In3Al2As4P in P1 by PBEsol+D3(BJ) => me* 0.05 m₀
In₂AsSb (11-20) surface in P3m1, slab thickness = 6.8 Å by GGA-PBE => electron affinity (EA) 4.21 eV
PdNiGe₂ (palladium nickel germanide) in Pmn2₁, (100) surface plane, slab thickness = 7.1 Å by RPBE => WF 4.34 eV
indium fluoride (InF₃) in R-3c, Zn on the In site, 1 out of 8 by PBEsol+D3 => net magnetic moment of the simulation cell (spin only) 1 μB, maximum local spin moment 0.186 μB
HfSnO₄ (hafnium tin oxide) in P2/c, (001) surface plane, slab thickness = 7.9 Å by GGA-PBE => surface energy γ 1.20 J/m2
SnGe₃S₄ in Pm by rev-vdW-DF2 => a-axis lattice constant 4.307 Å, unit cell dimension b 3.765 Å, lattice constant c 10.78 Å
YAl₄N₅ (yttrium aluminum nitride) in C2/m by PET-OMat-S (machine-learned potential) => atomic volume 9.9 Å³/atom
Nb₂CN (100) surface in Imm2, slab thickness = 7.4 Å by GGA-PBEsol => near-Fermi-level density of states (DOS, window half-width ≈ 0.2 eV) 0.714 states/eV per atom
intermetallic NbW (010) surface in Cmme, slab thickness = 9.1 Å by GGA-PBE => WF 4.59 eV
tin carbide (SnC) in P6₃mc, N on the C site (site 2 of 3), 1 out of 24 by r²SCAN => substitution energy E_sub -0.21 eV
nickel germanide (NiGe) in R-3m, (11-20) surface plane, slab thickness = 8.4 Å by SevenNet-0 (machine-learned potential) => surface energy γ 0.65 J/m2
SnSi₃O₈ in C2/m, Sb on the Si site (site 1 of 2), 1 out of 9 by GGA-PBE => theoretical widest DOS gap near the Fermi level EF 1.683 eV, theoretical E_LUMO − E_HOMO 0.000 eV
In₃AlN₄ (indium aluminum nitride) in P3m1, (11-20) surface plane, slab thickness = 5.1 Å by GGA-PBEsol => VBM depth below vacuum 5.18 eV
NiCuAl in P3m1, (11-20) surface, 6.6 Å film by GGA-PBEsol => WF 4.50 eV
InBeN in Cmce, (001) surface, 10.1 Å film by GGA-PBE (remark: doubtful: it includes the strain energy of another functional's geometry) => surface energy γ 1.33 J/m2
SiO2, (0001) film, about 7 Å thick, with S for the outermost O by GGA-PBEsol => electron affinity (EA) 4.43 eV